Calculations on a bilayer of GaSe-type GaInSe2 (Se-Ga-In-Se from the bottom) in AbbA CbbC stacking (stacking sequence read from the bottom up, capital letters denote anions) with r2SCAN+rVV10 (remark: not checked against measurements) yield a valence-band maximum (VBM) energy referenced to the upper vacuum level, at a fraction 0.18 of the path from Γ to K of -6.079 eV, a fraction of the VBM probability density in layer 1 from the bottom of 34 %, a fraction of the VBM probability density in layer 2 from the bottom of 66 %, a Γ-valley conduction band edge E_c relative to the vacuum level on the upper side of -4.618 eV, a projected weight of the lowest-energy conduction band state on layer 1 from the bottom of 70 % and a projected weight of the lowest-energy conduction band state on layer 2 from the bottom of 30 %.